Simulation summary

| formula | space group | system | method | computed highest occupied to lowest unoccupied eigenvalue gap [eV] | net magnetic moment of the simulation cell (spin only) [μB] | largest single-site spin moment (m_max) [μB] |
|---|---|---|---|---|---|---|
| Mg4SeTe3 | #160 | arsenic incorporated on the selenium sublattice, sublattice concentration 1/4 | PBE0-1/3 | 2.042 | 1 | 0.329 |